BiGaO3 [#161]; LDA; elastic tensor component C33: 198.1 GPa; elastic tensor component C44: 53.25 GPa; Voigt-Reuss-Hill Poisson ratio ν_VRH: 0.321; longitudinal wave velocity of the polycrystalline aggregate: 4.827 km/s; transverse elastic wave velocity in the polycrystal: 2.478 km/s; Debye temperature derived from elastic moduli: 364.2 K
YCdSn2 [#38]; PBEsol; mass density: 7.011 g/cc; mean nearest-neighbour distance: 3.017 Å; a-axis lattice constant: 4.263 Å; b-axis length: 4.415 Å; lattice parameter c: 11.04 Å; mean bond length between the Y site and its 9 nearest neighbours: 3.202 Å
CdO (cadmium oxide) [#216], +1.5% (001) biaxial strain; LDA; softest optical mode frequency at q = 0 (negative if unstable): 336.0 cm⁻¹
AuScCl4 [#12]; LDA; calculated lowest direct bandgap: 1.037 eV
Na2WO4 (sodium tungstate) [#227]; HSE06@PBE; calculated lowest direct bandgap: 6.504 eV
BaSrZr2O6 [#225], under 4 GPa pressure; PBEsol; volume per atom: 14 A^3/atom
CsKY2Cd2N4 [I-42m], +1.6% biaxial strain in the (001) plane; PBEsol; a-axis lattice constant: 5.992 Å; lattice parameter c: 13.18 Å; mass density: 4.425 g/cc; mean nearest-neighbour distance: 2.455 Å; shortest K–X distance (X in the first shell): 3.141 Å; d_max from K to its first coordination shell: 3.210 Å
BaCeO2F2 [R3m], +0.5% biaxial strain in the (10-10) plane; PBE; volume per atom: 17 A^3/atom